Relaxed structures from a DFT study of these cases:
- MoO2Cl2 adsorbed on a full inhibitor layer of (dimethylamino)dimethyl(octyl)silane (bound by SiMe2(nOct)(NMe2) + H* → SiC10H23* + C2H7N; 2.7 per nm²) on amorphous Al2O3 with 7.2 OH per nm²
- the reaction O-[C10H23Si]* + MoO2Cl2 → O-MoOCl2(O[C10H23Si])* at a full inhibitor layer of (dimethylamino)dimethyl(octyl)silane (bound by SiMe2(nOct)(NMe2) + H* → SiC10H23* + C2H7N; 2.7 per nm²) on amorphous Al2O3 with 7.2 OH per nm²
- the reaction O-H* + MoO2Cl2 → O-MoO2Cl* + HCl at a full inhibitor layer of (dimethylamino)dimethyl(octyl)silane (bound by SiMe2(nOct)(NMe2) + H* → SiC10H23* + C2H7N; 2.7 per nm²) on amorphous Al2O3 with 7.2 OH per nm²
- MoO2Cl2 adsorbed on a full inhibitor layer of (dimethylamino)dimethyl(octyl)silane (bound by SiMe2(nOct)(NMe2) + H* → SiC10H23* + C2H7N; 2.7 per nm²), less one molecule per cell, on amorphous Al2O3 with 7.2 OH per nm²
- the reaction O-H* + MoO2Cl2 → O-MoO2Cl* + HCl at a full inhibitor layer of (dimethylamino)dimethyl(octyl)silane (bound by SiMe2(nOct)(NMe2) + H* → SiC10H23* + C2H7N; 2.7 per nm²), less one molecule per cell, on amorphous Al2O3 with 7.2 OH per nm²
- the reaction O-[C10H23Si]* + MoO2Cl2 → O-MoOCl2(O[C10H23Si])* at a full inhibitor layer of (dimethylamino)dimethyl(octyl)silane (bound by SiMe2(nOct)(NMe2) + H* → SiC10H23* + C2H7N; 2.7 per nm²), less one molecule per cell, on amorphous Al2O3 with 7.2 OH per nm²

They can include metastable forms and reference structures, such as a clean host or a free molecule. Learned potentials proposed many of the starting structures, and made any amorphous part.

A slab (Al36C30ClH79MoO63Si3), relaxed in r2SCAN+rVV10 with the first 52 atoms held:
213
Lattice="10.3634 0 0 -0.0736 10.699 0 0 0 35" pbc="T T F"
H 0.559 4.656 6
H 9.607 0.713 6.199
H 5.632 10.403 6.731
O 0.467 5.129 6.829
O 9.748 10.666 6.761
H 9.216 6.821 7.071
O 5.081 10.394 7.52
H 5.85 3.325 7.611
H 1.074 0.032 7.696
O 8.667 6.339 7.703
O 9.895 2.857 7.856
O 7.309 9.059 7.923
O 7.394 1.112 8.008
O 5.21 2.731 8.013
O 2.407 3.369 8.13
Al 9.449 4.684 8.081
Al 1.776 5.05 8.104
O 2.843 6.349 8.106
Al 8.641 10.293 8.097
O 1.708 0.529 8.281
Al 1.059 2.227 8.485
Al 5.694 1.061 8.626
O 7.882 4.029 8.639
O 9.609 8.793 8.656
Al 8.473 2.212 8.85
Al 5.698 9.097 8.78
Al 8.071 7.672 8.858
O 3.776 9.044 9.201
Al 3.864 3.176 9.336
O 0.419 4.942 9.326
O 9.387 0.712 9.424
Al 3.141 7.388 9.432
O 4.031 1.361 9.509
O 6.329 7.542 9.528
Al 2.936 10.63 9.5
O 5.972 10.427 9.972
Al 6.879 4.149 10.114
O 0.801 2.328 10.245
O 5.134 4.168 10.174
Al 10.305 8.272 10.16
O 1.593 7.613 10.329
O 9.011 7.104 10.36
O 7.605 2.534 10.503
O 2.728 4.054 10.619
Al 0.226 0.58 10.739
O 4.096 6.629 10.674
Al 0.954 4.024 10.781
O 1.936 10.629 10.955
O 7.274 5.504 11.122
Al 5.875 6.843 11.183
O 9.971 9.604 11.252
Al 4.009 4.947 11.604
Al 8.884 5.92 11.691
Al 5.936 10.138 11.669
O 10.059 4.544 11.958
Al 8.082 1.802 12.064
Al 1.985 7.279 12.08
O 9.822 1.355 12.232
O 6.356 8.414 12.172
O 7.151 0.418 12.464
O 2.467 5.657 12.558
O 5.229 5.956 12.611
O 4.421 10.518 12.578
O 0.279 7.466 12.703
Al 2.541 10.389 12.689
O 4.512 3.553 12.769
Al 10.053 9.16 12.898
O 2.736 8.533 13.07
O 7.639 3.077 13.181
O 2.312 1.406 13.351
O 8.615 5.934 13.496
O 0.873 10.203 13.565
Al 0.411 1.195 13.769
Al 3.48 2.591 13.839
Al 6.014 3.268 13.776
Al 9.682 4.353 13.816
Al 7.039 8.49 13.835
O 8.796 8.632 13.981
Al 5.121 0.125 14.236
Al 2.257 5.362 14.293
Al 5.13 6.106 14.309
O 0.303 2.91 14.403
Al 9.959 7.055 14.444
O 5.029 1.864 14.482
O 0.542 5.527 14.518
H 1.232 3.249 14.72
O 6.515 9.955 14.715
O 2.641 3.767 14.798
O 3.494 6.592 14.847
O 6.478 7.127 14.796
O 6.051 4.682 14.886
Al 2.843 8.299 14.924
O 9.4 0.904 14.977
Al 7.634 5.62 15.064
O 3.72 9.893 15.075
O 8.65 4.152 15.332
O 1.042 8.014 15.29
Al 7.938 10.66 15.578
Al 9.039 2.499 15.879
O 8.842 6.76 15.917
O 7.441 1.593 16.142
H 0.886 8.062 16.241
H 8.5 7.604 16.274
O 2.529 1.008 16.585
H 6.672 1.72 16.707
O 8.265 9.463 16.783
H 3.295 5.383 16.881
O 3.163 8.449 16.946
O 5.182 0.462 17.006
H 5.01 5.634 17.018
Mo 3.545 10.499 17.041
H 1.556 4.487 17.058
H 0.077 5.449 17.123
O 9.734 2.519 17.441
C 4.072 5.659 17.586
C 0.807 4.912 17.731
H 6.158 7.941 17.722
H 0.402 0.349 17.788
H 0.891 9.36 17.779
H 3.915 3.61 18.224
Si 3.797 7.425 18.18
Si 8.843 9.503 18.321
C 0.239 10.08 18.283
H 1.299 5.611 18.406
H 9.652 7.177 18.49
Si 10.332 3.493 18.597
C 5.485 8.105 18.568
C 4.141 4.579 18.681
H 6.17 3.855 18.84
H 5.525 9.16 18.826
H 1.982 2.125 18.999
H 7.961 7.219 18.96
C 8.898 7.77 19.014
H 6.932 0.086 19.19
H 8.42 1.001 19.165
H 8.359 4.845 19.217
H 0.632 10.189 19.296
Cl 3.298 10.513 19.322
C 8 0.019 19.417
C 5.487 4.502 19.406
H 3.346 4.736 19.416
H 5.963 5.488 19.415
H 5.887 7.562 19.428
H 1.689 7.897 19.452
C 1.201 2.549 19.631
C 2.657 7.442 19.669
C 9.035 4.183 19.77
H 2.471 6.432 20.037
H 9.196 7.809 20.064
H 0.732 1.725 20.176
H 8.412 3.379 20.178
H 1.68 3.201 20.366
H 5.463 1.894 20.457
H 3.838 2.535 20.497
H -0.016 5.744 20.476
H 3.103 8.01 20.486
C 5.381 4.007 20.844
C 9.701 4.969 20.906
C 8.141 10.428 20.911
C 4.814 2.603 20.988
H 9.11 9.936 21.077
H 6.371 4.042 21.313
H 7.389 9.705 21.254
H 4.752 4.709 21.41
H 7.974 6.187 21.357
H 9.038 1.601 21.522
H 0.007 4.309 21.471
H 7.289 1.565 21.567
C 8.182 0.972 21.791
C 8.753 5.636 21.898
H 4.925 0.072 22.125
H 3.253 0.598 22.119
H 9.992 7.358 22.247
C 4.669 2.181 22.445
H 8.233 4.866 22.482
C 4.213 0.739 22.628
C 9.495 6.578 22.839
H 3.957 2.851 22.944
H 5.626 2.322 22.965
H 10.2 2.586 23.033
C 8.217 0.644 23.278
H 10.303 6.025 23.333
H 7.862 7.863 23.405
H 8.899 10.569 23.458
H 7.256 0.2 23.561
H 1.572 4.255 23.777
H 7.848 2.672 23.92
C 8.62 7.238 23.895
C 4.08 0.346 24.093
C 9.967 2.318 24.07
C 8.521 1.843 24.174
H 3.7 10.003 24.206
H 0.275 1.487 24.324
H 10.008 8.827 24.307
H 8.068 6.469 24.45
H 5.028 0.475 24.622
H 3.338 0.969 24.597
H 9.592 4.328 24.724
C 1.356 3.987 24.815
C 9.424 8.088 24.871
C 10.281 3.51 24.964
H 2.06 3.202 25.101
H 8.308 1.585 25.217
H 1.562 4.862 25.434
H 10.161 7.455 25.381
H 7.792 9.381 25.399
C 8.573 8.808 25.909
H 10.084 3.244 26.008
H 9.892 10.502 26.197
H 8.052 8.066 26.526
C 9.391 9.737 26.796
H 10.164 9.185 27.336
H 8.768 10.246 27.534

A slab (Al36C30H80O61Si3), relaxed in r2SCAN+rVV10 with the first 52 atoms held:
210
Lattice="10.3634 0 0 -0.0736 10.699 0 0 0 35" pbc="T T F"
H 0.559 4.656 6
H 9.607 0.713 6.199
H 5.632 10.403 6.731
O 0.467 5.129 6.829
O 9.748 10.666 6.761
H 9.216 6.821 7.071
O 5.081 10.394 7.52
H 5.85 3.325 7.611
H 1.074 0.032 7.696
O 8.667 6.339 7.703
O 9.895 2.857 7.856
O 7.309 9.059 7.923
O 7.394 1.112 8.008
O 5.21 2.731 8.013
O 2.407 3.369 8.13
Al 9.449 4.684 8.081
Al 1.776 5.05 8.104
O 2.843 6.349 8.106
Al 8.641 10.293 8.097
O 1.708 0.529 8.281
Al 1.059 2.227 8.485
Al 5.694 1.061 8.626
O 7.882 4.029 8.639
O 9.609 8.793 8.656
Al 8.473 2.212 8.85
Al 5.698 9.097 8.78
Al 8.071 7.672 8.858
O 3.776 9.044 9.201
Al 3.864 3.176 9.336
O 0.419 4.942 9.326
O 9.387 0.712 9.424
Al 3.141 7.388 9.432
O 4.031 1.361 9.509
O 6.329 7.542 9.528
Al 2.936 10.63 9.5
O 5.972 10.427 9.972
Al 6.879 4.149 10.114
O 0.801 2.328 10.245
O 5.134 4.168 10.174
Al 10.305 8.272 10.16
O 1.593 7.613 10.329
O 9.011 7.104 10.36
O 7.605 2.534 10.503
O 2.728 4.054 10.619
Al 0.226 0.58 10.739
O 4.096 6.629 10.674
Al 0.954 4.024 10.781
O 1.936 10.629 10.955
O 7.274 5.504 11.122
Al 5.875 6.843 11.183
O 9.971 9.604 11.252
Al 4.009 4.947 11.604
Al 5.877 10.119 11.64
Al 8.889 5.926 11.699
O 10.063 4.553 11.951
Al 8.002 1.813 12.092
Al 1.998 7.283 12.086
O 9.724 1.309 12.204
O 6.371 8.454 12.192
O 4.383 10.541 12.503
O 6.872 0.545 12.592
O 2.475 5.651 12.564
O 5.24 5.967 12.611
O 0.292 7.455 12.682
Al 2.547 10.395 12.7
O 4.488 3.601 12.81
Al 10.095 9.152 12.901
O 2.754 8.531 13.084
O 7.594 3.112 13.175
O 2.293 1.443 13.299
O 8.629 5.944 13.502
O 0.888 10.239 13.537
Al 0.369 1.226 13.721
Al 3.499 2.55 13.795
Al 6.007 3.342 13.814
Al 9.705 4.355 13.822
Al 7.078 8.524 13.868
Al 5.363 0.238 14.038
O 8.826 8.63 13.968
Al 2.262 5.399 14.301
Al 5.149 6.151 14.312
O 0.21 2.89 14.362
Al 9.968 7.061 14.446
O 5.049 1.911 14.501
O 0.557 5.527 14.527
H 1.617 3.343 14.846
O 2.576 3.714 14.802
O 6.506 7.154 14.781
O 6.61 9.986 14.809
O 9.409 0.847 14.945
O 6.038 4.728 14.93
O 3.513 6.546 14.858
O 3.842 10.024 14.904
Al 2.865 8.327 14.962
Al 7.65 5.642 15.086
O 1.018 8.028 15.215
O 8.641 4.171 15.332
Al 8.029 10.662 15.706
Al 9.22 2.523 15.756
H 3.787 10.24 15.847
O 8.867 6.766 15.932
H 0.937 8.096 16.177
O 7.591 1.617 16.286
H 8.564 7.599 16.341
O 3.054 8.422 16.717
H 0.773 5.512 16.901
O 8.473 9.509 16.911
H 7.018 1.868 17.013
H 5.313 6.673 17.142
O 10.112 2.601 17.228
H 2.118 4.515 17.479
H 1.262 9.761 17.54
H 5.274 10.531 17.483
H 0.58 0.667 17.656
H 6.321 7.966 17.744
C 1.186 5.006 17.776
H 8.305 5.164 17.999
C 5.449 7.349 17.995
Si 3.944 8.493 18.073
C 0.589 10.387 18.131
H 3.784 0.282 18.211
C 4.543 10.271 18.258
Si 10.32 3.729 18.379
H 5.532 4.561 18.357
H 9.925 7.23 18.414
Si 9.264 9.637 18.359
H 1.428 5.762 18.525
C 8.66 4.501 18.79
H 7.918 3.709 18.937
H 4.006 5.219 18.908
C 9.415 7.926 19.084
H 1.065 10.537 19.106
H 8.358 1.042 19.173
C 5.065 5.124 19.178
H 5.038 10.427 19.22
C 5.711 6.503 19.252
H 8.429 7.509 19.299
H 6.782 6.357 19.404
C 8.325 0.001 19.524
H 1.896 8.439 19.478
H 7.204 10.383 19.454
C 2.917 8.073 19.585
H 8.699 5.082 19.715
H 2.868 6.996 19.763
H 1.341 2.271 19.888
H 5.315 2.269 19.892
H 3.688 2.926 19.863
C 0.562 3.03 20.012
H 9.975 7.947 20.023
H 5.352 7.016 20.154
C 4.626 2.931 20.434
H 10.08 2.521 20.495
C 5.183 4.351 20.483
H 3.338 8.533 20.484
H 0.538 5.108 20.641
H 2.115 4.374 20.688
H 6.233 4.326 20.803
C 1.057 4.179 20.905
C 8.699 10.635 20.986
H 9.823 0.246 21.072
H 2.784 1.057 21.237
H 4.648 4.91 21.261
H 8.662 9.598 21.339
H 4.317 0.254 21.516
H 7.942 1.833 21.546
H 6.876 0.471 21.838
C 4.36 2.392 21.833
C 7.923 0.798 21.91
C 3.658 1.043 21.9
H 1.532 6.562 21.859
H 3.938 6.886 22.161
H 5.301 2.346 22.395
H 3.736 3.121 22.361
C 0.88 3.952 22.404
H 10.176 4.02 22.646
H 1.181 2.927 22.65
C 1.446 6.403 22.939
H 4.593 9.115 23.015
H 7.454 3.322 23.068
H 2.749 4.712 23.101
H 0.418 6.674 23.208
C 3.888 7.078 23.239
C 3.218 0.719 23.322
C 1.688 4.93 23.256
H 2.177 8.376 23.331
C 8.368 0.736 23.367
H 9.408 1.08 23.441
H 5.872 7.955 23.38
H 2.593 10.479 23.379
C 2.432 7.35 23.619
C 4.833 8.218 23.59
H 2.572 1.509 23.712
H 6.71 5.643 23.73
H 4.232 6.16 23.724
H 8.295 10.387 23.686
H 4.078 0.64 23.993
C 7.623 3.06 24.12
H 6.445 1.257 24.179
C 7.493 1.554 24.314
H 8.655 3.359 24.343
H 1.494 4.749 24.321
H 4.763 8.48 24.649
H 5.635 3.596 24.731
H 2.323 7.302 24.709
C 6.858 5.372 24.779
C 6.667 3.876 24.978
H 7.87 5.676 25.058
H 7.746 1.311 25.351
H 6.157 5.96 25.375
H 6.81 3.617 26.033

A slab (Al36C30Cl2H80MoO63Si3), relaxed in r2SCAN+rVV10 with the first 52 atoms held:
215
Lattice="10.3634 0 0 -0.0736 10.699 0 0 0 35" pbc="T T F"
H 0.559 4.656 6
H 9.607 0.713 6.199
H 5.632 10.403 6.731
O 0.467 5.129 6.829
O 9.748 10.666 6.761
H 9.216 6.821 7.071
O 5.081 10.394 7.52
H 5.85 3.325 7.611
H 1.074 0.032 7.696
O 8.667 6.339 7.703
O 9.895 2.857 7.856
O 7.309 9.059 7.923
O 7.394 1.112 8.008
O 5.21 2.731 8.013
O 2.407 3.369 8.13
Al 9.449 4.684 8.081
Al 1.776 5.05 8.104
O 2.843 6.349 8.106
Al 8.641 10.293 8.097
O 1.708 0.529 8.281
Al 1.059 2.227 8.485
Al 5.694 1.061 8.626
O 7.882 4.029 8.639
O 9.609 8.793 8.656
Al 8.473 2.212 8.85
Al 5.698 9.097 8.78
Al 8.071 7.672 8.858
O 3.776 9.044 9.201
Al 3.864 3.176 9.336
O 0.419 4.942 9.326
O 9.387 0.712 9.424
Al 3.141 7.388 9.432
O 4.031 1.361 9.509
O 6.329 7.542 9.528
Al 2.936 10.63 9.5
O 5.972 10.427 9.972
Al 6.879 4.149 10.114
O 0.801 2.328 10.245
O 5.134 4.168 10.174
Al 10.305 8.272 10.16
O 1.593 7.613 10.329
O 9.011 7.104 10.36
O 7.605 2.534 10.503
O 2.728 4.054 10.619
Al 0.226 0.58 10.739
O 4.096 6.629 10.674
Al 0.954 4.024 10.781
O 1.936 10.629 10.955
O 7.274 5.504 11.122
Al 5.875 6.843 11.183
O 9.971 9.604 11.252
Al 4.009 4.947 11.604
Al 5.885 10.118 11.639
Al 8.889 5.935 11.7
O 10.07 4.568 11.957
Al 8.015 1.807 12.092
Al 1.989 7.294 12.087
O 9.735 1.304 12.209
O 6.375 8.447 12.19
O 4.384 10.53 12.498
O 6.887 0.54 12.576
O 2.467 5.664 12.558
O 5.237 5.968 12.616
O 0.279 7.457 12.688
Al 2.546 10.388 12.692
O 4.495 3.59 12.8
Al 10.087 9.16 12.906
O 2.746 8.531 13.087
O 2.289 1.45 13.246
O 7.611 3.091 13.204
O 8.626 5.951 13.507
O 0.893 10.234 13.538
Al 0.398 1.219 13.727
Al 3.498 2.533 13.788
Al 6.004 3.329 13.804
Al 9.722 4.387 13.819
Al 7.07 8.522 13.867
Al 5.334 0.217 14.042
O 8.819 8.635 13.983
O 0.167 2.887 14.346
Al 2.257 5.43 14.293
Al 5.136 6.151 14.317
O 5.052 1.897 14.487
Al 9.959 7.081 14.463
O 0.556 5.545 14.567
O 2.597 3.749 14.736
O 6.488 7.159 14.795
O 6.599 9.988 14.788
O 9.389 0.819 14.933
H 1.686 3.36 14.888
O 6.038 4.722 14.918
O 3.506 6.564 14.866
O 3.856 9.976 14.911
Al 2.844 8.34 14.988
Al 7.634 5.647 15.081
O 0.99 8.054 15.221
O 8.658 4.2 15.346
Al 9.168 2.517 15.622
Al 8.044 0.002 15.705
H 3.727 10.296 15.82
O 8.825 6.786 15.934
O 7.571 1.7 16.211
H 0.932 8.144 16.185
H 8.503 7.603 16.349
Cl 2.263 1.213 16.545
O 2.961 8.405 16.756
H 6.95 1.995 16.88
O 10.15 2.541 17.138
O 8.237 9.675 17.056
H 0.257 5.9 17.316
H 5.799 9.806 17.347
O 2.09 4.123 17.467
H 8.258 4.045 17.704
H 4.457 6.019 17.663
H 4.468 0.101 17.841
H 5.882 7.04 17.777
H 0.528 0.019 18.06
Mo 1.252 2.835 18.122
Si 3.869 8.401 18.1
C 4.986 9.906 18.068
C 0.251 6.245 18.349
C 4.915 6.823 18.254
H 7.534 5.489 18.386
H 10.116 7.214 18.372
C 8.081 4.577 18.637
H 0.552 9.059 18.554
Si 8.583 9.936 18.648
H 1.284 6.381 18.671
C 0.063 10.003 18.787
H 8.484 1.704 18.877
H 5.426 10.072 19.053
H 6.926 0.955 19.199
H 8.02 7.567 19.152
H 7.445 3.968 19.282
C 8.004 0.855 19.374
Si 9.702 5.047 19.43
O 0.296 3.651 19.486
Cl 2.573 1.753 19.693
H 4.094 4.444 19.738
C 5.115 6.338 19.703
C 7.885 8.525 19.657
C 2.892 8.62 19.679
H 3.023 5.821 19.836
H 6.057 5.795 19.813
H 2.032 7.965 19.804
H 6.817 8.642 19.839
H 2.546 9.652 19.75
H 0.395 10.306 19.781
C 3.986 5.436 20.193
H 5.203 7.193 20.383
H 3.557 8.444 20.528
H 8.381 8.458 20.628
C 8.284 0.921 20.886
H 0.051 7.581 20.929
H 9.365 1.005 21.053
H 7.897 3.019 21.219
C 9.479 5.657 21.175
H 8.454 6.04 21.265
H 7.908 10.678 21.361
H 6.5 1.982 21.469
C 7.584 2.056 21.634
H 1.957 4.452 21.577
H 1.129 6.368 21.571
C 0.099 6.739 21.625
C 3.925 5.316 21.711
H 1.078 9.339 21.698
H 9.527 4.794 21.849
H 3.19 3.312 22.024
H 4.907 5.018 22.099
H 3.726 6.312 22.13
C 2.856 4.34 22.197
H 3.478 9.779 22.307
H 1.731 0.818 22.621
H 7.135 4.706 22.744
C 0.81 9.553 22.737
H 10.148 9.943 22.721
H 4.144 1.444 22.828
C 10.185 7.229 23.042
C 7.874 2.01 23.134
H 9.175 7.658 23.077
H 8.937 2.222 23.305
C 3.219 10.207 23.282
C 1.754 10.63 23.258
H 0.432 3.915 23.383
H 6.466 7.062 23.398
H 7.715 0.981 23.48
H 1.833 7.817 23.502
C 0.831 8.258 23.541
H 5.272 0.345 23.624
C 4.229 0.665 23.591
C 2.47 4.518 23.66
H 10.171 6.365 23.716
H 5.96 2.751 23.777
C 7.288 4.432 23.795
H 1.487 2.623 23.903
H 2.253 5.577 23.851
C 7.018 2.946 23.987
H 8.341 4.649 24.014
H 3.367 9.41 24.017
C 1.262 3.682 24.061
H 1.522 0.238 24.267
H 3.317 4.261 24.306
H 5.349 5.058 24.461
C 6.61 6.796 24.45
H 3.992 1.124 24.555
H 0.634 8.484 24.596
C 6.394 5.306 24.667
H 7.623 7.092 24.729
H 7.166 2.697 25.045
H 5.912 7.394 25.041
C 0.825 3.906 25.501
H 0.567 4.954 25.675
H 6.562 5.055 25.721
H 10.316 3.301 25.756
H 1.626 3.647 26.198

A slab (Al36C20Cl2H58MoO63Si2), relaxed in r2SCAN+rVV10 with the first 52 atoms held:
182
Lattice="10.3634 0 0 -0.0736 10.699 0 0 0 35" pbc="T T F"
H 0.559 4.656 6
H 9.607 0.713 6.199
H 5.632 10.403 6.731
O 0.467 5.129 6.829
O 9.748 10.666 6.761
H 9.216 6.821 7.071
O 5.081 10.394 7.52
H 5.85 3.325 7.611
H 1.074 0.032 7.696
O 8.667 6.339 7.703
O 9.895 2.857 7.856
O 7.309 9.059 7.923
O 7.394 1.112 8.008
O 5.21 2.731 8.013
O 2.407 3.369 8.13
Al 9.449 4.684 8.081
Al 1.776 5.05 8.104
O 2.843 6.349 8.106
Al 8.641 10.293 8.097
O 1.708 0.529 8.281
Al 1.059 2.227 8.485
Al 5.694 1.061 8.626
O 7.882 4.029 8.639
O 9.609 8.793 8.656
Al 8.473 2.212 8.85
Al 5.698 9.097 8.78
Al 8.071 7.672 8.858
O 3.776 9.044 9.201
Al 3.864 3.176 9.336
O 0.419 4.942 9.326
O 9.387 0.712 9.424
Al 3.141 7.388 9.432
O 4.031 1.361 9.509
O 6.329 7.542 9.528
Al 2.936 10.63 9.5
O 5.972 10.427 9.972
Al 6.879 4.149 10.114
O 0.801 2.328 10.245
O 5.134 4.168 10.174
Al 10.305 8.272 10.16
O 1.593 7.613 10.329
O 9.011 7.104 10.36
O 7.605 2.534 10.503
O 2.728 4.054 10.619
Al 0.226 0.58 10.739
O 4.096 6.629 10.674
Al 0.954 4.024 10.781
O 1.936 10.629 10.955
O 7.274 5.504 11.122
Al 5.875 6.843 11.183
O 9.971 9.604 11.252
Al 4.009 4.947 11.604
Al 5.887 10.123 11.642
Al 8.888 5.93 11.701
O 10.054 4.546 11.955
Al 8.015 1.815 12.087
Al 1.992 7.276 12.088
O 9.744 1.326 12.212
O 6.374 8.449 12.184
O 4.389 10.528 12.506
O 6.894 0.548 12.578
O 2.467 5.649 12.556
O 5.235 5.966 12.613
O 0.276 7.438 12.684
Al 2.549 10.393 12.701
O 4.517 3.562 12.756
Al 10.088 9.134 12.899
O 2.733 8.538 13.079
O 7.633 3.117 13.179
O 2.301 1.43 13.319
O 8.616 5.934 13.512
O 0.872 10.226 13.546
Al 0.39 1.206 13.716
Al 3.49 2.591 13.814
Al 6.012 3.331 13.775
Al 9.673 4.366 13.813
Al 7.065 8.509 13.86
Al 5.331 0.234 14.049
O 8.814 8.634 13.972
Al 2.265 5.361 14.301
Al 5.131 6.137 14.317
O 0.298 2.913 14.352
O 5.062 1.913 14.496
O 0.547 5.512 14.536
Al 9.967 7.046 14.468
H 1.238 3.254 14.658
O 2.628 3.744 14.782
O 3.493 6.572 14.841
O 6.494 7.146 14.783
O 6.597 9.982 14.787
O 9.38 0.926 14.927
O 6.047 4.713 14.899
O 3.827 10.019 14.912
Al 2.849 8.326 14.962
Al 7.638 5.63 15.099
O 1.001 8.037 15.221
O 8.644 4.138 15.336
Al 8.026 10.65 15.654
Al 9.124 2.514 15.859
O 8.855 6.746 15.943
H 3.731 10.243 15.851
H 0.91 8.143 16.177
O 7.562 1.56 16.343
H 2.497 1.558 16.379
H 8.57 7.589 16.352
O 3.032 8.465 16.731
O 8.465 9.415 16.793
H 6.927 1.777 17.027
H 5.704 6.792 17.004
H 4.247 5.821 17.143
H 2.222 4.37 17.198
H 1.763 0.207 17.267
O 10.047 2.525 17.286
C 2.21 1.2 17.374
H 5.85 4.072 17.543
H 5.882 9.521 17.459
H 8.871 9.652 17.628
C 4.903 6.501 17.698
H 3.129 1.092 17.959
H 7.312 4.961 17.957
Si 3.947 8.088 18.02
Si 1.043 2.448 18.157
C 1.891 4.107 18.206
C 5.216 9.44 18.323
C 6.377 4.559 18.375
H 4.753 10.414 18.505
H 1.206 4.884 18.555
H 2.768 4.102 18.857
C 5.515 5.729 18.865
H 4.963 2.332 18.993
H 7.458 2.809 19.034
H 5.846 9.208 19.188
H 9.342 0.563 19.267
C 6.708 3.507 19.433
H 2.106 7.133 19.367
H 4.709 5.359 19.506
H 6.126 6.388 19.494
C 2.866 7.901 19.536
H 0.446 10.449 19.513
H 2.355 8.836 19.788
C 10.222 0.525 19.924
C 0.569 1.882 19.884
C 5.474 2.732 19.882
H 10.266 2.648 20.309
H 4.754 3.414 20.348
H 7.185 3.983 20.298
H 3.874 0.622 20.432
H 6.403 0.847 20.37
H 3.464 7.606 20.404
H 1.456 1.857 20.53
O 0.155 5.82 20.745
H 8.288 9.315 20.683
C 5.749 1.588 20.848
H 7.531 7.04 21.114
H 9.865 8.669 21.108
C 9.78 0.109 21.323
C 4.463 0.91 21.311
O 2.569 4.789 21.385
C 9.108 9.408 21.407
H 5.216 9.639 21.626
H 9.052 0.841 21.697
H 6.299 1.965 21.72
H 3.853 1.641 21.855
H 5.907 5.302 21.9
H 0.28 0.168 21.999
Mo 1.183 5.483 22.026
C 7.146 7.078 22.139
H 6.291 7.764 22.125
C 4.634 10.383 22.176
H 3.699 9.911 22.484
H 7.511 4.982 22.566
C 6.679 5.692 22.565
C 8.603 9.091 22.812
H 9.118 7.005 22.975
H 7.736 9.728 23.027
Cl 1.741 7.378 23.109
C 8.222 7.634 23.063
H 5.196 10.64 23.078
Cl 0.199 4.001 23.402
H 9.376 9.378 23.534
H 6.268 5.717 23.578
H 7.889 7.529 24.102
